{"compound": "YAgOTe", "space_group": "P4/nmm", "method": "r2SCAN with the gap of HSE06, with independent particles", "maximum principal index of refraction at λ = 633 nm": 3.06}